crystal  symmetry  functional  magnetic moment per atom [Bohr magnetons per atom]
SSi$_2$  Cmcm  optB86b-vdW  0.00